Crystal, Symmetry, System, Theory, Remark, Result, measured
Mg3Au4Ga, P4/mmm, -, DFT-r2SCAN, -, ΔHf -0.5 eV per atom, -
Cr5B3, I4/mcm, under 3 GPa pressure, DFT-r2SCAN, -, density of states within about 0.4 eV of the Fermi energy 0.738 states/eV per atom, -
Rb3NiH6, Fm-3m, -, mBEEF, -, ΔHf -0.1 eV per atom, -
BaCuTiH6, F-43m, in the SrCuTiH6 lattice, DFT-PBEsol, -, density of states within about 0.2 eV of the Fermi energy 0.844 states/eV per atom; near-EF spin polarization 83.41 %; maximum atom-resolved spin moment 0.703 μB, -
Sr2HfBiO6, P21/c, -, DFT-r2SCAN, -, R(589 nm) 23.26 %; index of refraction at 589 nm 2.620; 589 nm extinction coefficient 0.743; index of refraction at 193 nm 2.686; 193 nm extinction coefficient 0.935, -
NaCaP, F-43m, -, N12, -, "median optical excitation energy 4.149 eV; ν (Hill average) 0.248; polycrystalline longitudinal sound velocity 5.976 km s⁻¹; speed of sound (shear waves, polycrystal) 3.457 km s⁻¹; θD from the mean sound velocity 392.6 K", -
SrLi2Au2Al2, R-3m, -, DFT-HSE06, -, ΔHf -0.4 eV per atom, -
Ti5Fe, Cmmm, -, DFT-PBEsol, doubtful: two programs disagree under PBEsol, density of states within about 0.2 eV of the Fermi energy 1.202 states/eV per atom, -
CdIrLi2, I4/mmm, -, PET-OMat-S (machine-learned potential), without LO-TO splitting, maximum zone-center phonon frequency (no LO-TO splitting) 410 cm⁻¹, -
BaCa2Zn11, Immm, -, DFT-HSE06, -, mean atomic volume 20 A^3/atom, -
SnSSe, I2_12_12_1, -, DFT-r2SCAN, -, ΔHf -0.4 eV per atom, -
In2B2As3Sb, Fmm2, under 1 GPa pressure, OFR2, -, density of states within about 0.2 eV of the Fermi energy 0.055 states/eV per atom, -
Sn2Cd2S3Te, P4mm, -, HLE17, -, density of states within about 0.2 eV of the Fermi energy 0.044 states/eV per atom, -
Na3NbO8, I-42m, -, DFT-PBEsol, -, "lowest ω_opt(Γ) (< 0 if imaginary) -54.09 cm⁻¹; relative permittivity εr (electronic contribution, averaged over directions) 2.885; zero-frequency electronic refractive index (directional average) 1.698", -
Pt2Zn4GaSi, P-6, -, PET-MAD-S 1.6 (machine-learned potential), -, mean atomic volume 15 A^3/atom, -
GaAl4AsSb4, R3m, -, DFT-r2SCAN, doubtful: the gap is so narrow that the bands may be crossed or inverted, calculated smallest direct gap 0.034 eV, -
SnPtO4, Cmmm, -0.75% biaxial strain in the (100) plane, HSEsol, -, mean atomic volume 11 A^3/atom, -
BaRh3Ge2, P6/mmm, -, DFT-r2SCAN, -, "ρ_calc 8.941 g cm⁻³; average nearest-neighbor distance 2.647 Å; unit cell dimension a 5.886 Å; lattice constant c 3.660 Å; ⟨dNN⟩ (Ge site, 6-fold coordination) 2.497 Å", -
NaLiCa2Cl6, R3, -, PET-OMat-S (machine-learned potential), -, mean atomic volume 26 A^3/atom, -
SnZn3S2Se2, Cmm2, -, MACE-MPA-0 (machine-learned potential), -, lowest ω_opt(Γ) (< 0 if imaginary) 32.40 cm⁻¹, -
KBrCl6, C2/m, [100]–[010] shear strain: +4.5%, PET-MAD-S 1.6 (machine-learned potential), -, strain energy per atom 0.615 meV atom⁻¹; shear stress σs 0.133 GPa, -
InAlS2Se, Cmc21, -, DD-r2SCANH, -, calculated Eg 3.1 eV, -
21H-SiC, -, +1% equibiaxial strain in (0001), DFT-r2SCAN, -, conduction-band effective mass 0.46 m_e, unstrained SiC (phase not stated): electron mass 0.6 m_e (mean value)
BaCaZr2O6, P4/mmm, -, DFT-PBEsol, -, calculated smallest direct gap 3.279 eV, -
Cd2InVAs4, I-4, +0.75% equibiaxial strain in (001), HSE03, -, strain energy per atom 0.562 meV atom⁻¹; average in-plane stress (tensile positive) 0.455 GPa, -
Ba3In2O6, I4/mmm, uniaxial [100] strain of -0.75%, DFT-r2SCAN, -, orientationally averaged effective hole mass (harmonic average) 0.925 m_e; strain energy per atom 0.230 meV atom⁻¹; tension-positive uniaxial stress -0.484 GPa, -
HfPtS3Te, P3m1, "+4.5% uniaxial strain along [0001], other dimensions held", MN15-L, doubtful, orientationally averaged effective hole mass (harmonic average) 2.501 m_e, -
Cs2HgSe2, C2/m, +1.2% biaxial strain in the (001) plane, DFT-PBEsol, -, unit cell dimension a 16.09 Å; b 5.680 Å; lattice constant c 4.678 Å; ρ_calc 4.854 g cm⁻³; average nearest-neighbor distance 2.933 Å; shortest center-to-vertex distance in the Hg coordination polyhedron 2.434 Å, -
NbRh2Zn, Fm-3m, -, DFT-HSE06, doubtful: it includes the strain energy of another functional's geometry, ΔHf -0.7 eV per atom, -
In2GaP2As, I4mm, -, DFT-r2SCAN, -, ΔHf 0.0 eV per atom, -
BaInVF6, P3m1, uud spin arrangement, WC, -, maximum atom-resolved spin moment 1.795 μB, -
BaO4, P2/m, -, r2SCAN+rVV10, -, calculated Eg 0.0 eV, -